First-principles data

Sc2InAlN4 (C2/m), +2.4% uniaxial strain along [100]
functional: DFT (PBE)
maximum distance from In to its first-shell neighbors: 2.333 angstrom
average lateral strain: -0.420 %

In₈SeSTe₆ (Cmm2, orthorhombic), at 4.5 GPa
functional: DFT (PBE)
maximum distance from In to its first-shell neighbors: 3.504 angstrom
relative change in volume ΔV/V0: -16.04 %

Ag₂Cu₃InSn₂ (Pm, monoclinic), at 1.5 GPa
functional: DFT (r2SCAN)
maximum distance from In to its first-shell neighbors: 3.099 angstrom
relative change in volume ΔV/V0: -1.749 %

InS (C2/m), -1% biaxial strain in the (001) plane
functional: PBE+D3(BJ)
maximum distance from In to its first-shell neighbors: 2.762 angstrom
ε⊥ (normal to the (001) plane): 2.339 %

NiIn₄ (Ccce, orthorhombic), -1% biaxial strain parallel to (001)
functional: DFT (PBE)
maximum distance from In to its first-shell neighbors: 3.151 angstrom

CdInAlO₄ (Imma, orthorhombic)
functional: DFT (PBE)
maximum distance from In to its first-shell neighbors: 2.212 angstrom

YSc3InN5 (Cm), +1.2% uniaxial strain along [010]
functional: DFT (LDA)
maximum distance from In to its first-shell neighbors: 2.404 angstrom
average lateral strain: -0.255 %

In₂ClI (Amm2, orthorhombic), +3.6% biaxial strain parallel to (001)
functional: rVV10
maximum distance from In to its first-shell neighbors: 3.744 angstrom
ε⊥ (normal to the (001) plane): -2.248 %

In₄BrClI₂ (Cm, monoclinic), at 1 GPa
functional: DFT (PBEsol)
maximum distance from In to its first-shell neighbors: 3.672 angstrom
relative change in volume ΔV/V0: -4.176 %

In₇P₃Sb₄ (Imm2, orthorhombic), ε_[100] = +0.5%, uniaxial
functional: DFT (PBE)
maximum distance from In to its first-shell neighbors: 2.836 angstrom
average lateral strain: -0.146 %

CuInW2O8 (C2/c), +2.4% biaxial strain in the (100) plane
functional: DFT (PBEsol)
maximum distance from In to its first-shell neighbors: 2.249 angstrom
ε⊥ (normal to the (100) plane): -2.413 %

InGaBSb₃ (Cm, monoclinic), ε_[010] = +2%, uniaxial
functional: DFT (PBE)
maximum distance from In to its first-shell neighbors: 2.863 angstrom
average lateral strain: -0.394 %